Computed values

Within r2SCAN meta-GGA, LiAgSb₂Se₄ [P2₁/m, no. 11] is found to have a mass density of 5.31 g/cm³, an energy above the convex hull of competing phases of 8 meV atom⁻¹ and a cohesive energy per atom of 2.93 eV/atom.